## CdAlAsSe (space group R3m), (11-20) surface, 6.2 Å film
PBEsol+D3 results
remark: doubtful: it includes the strain energy of another functional's geometry
surface formation energy: 0.79 J/m²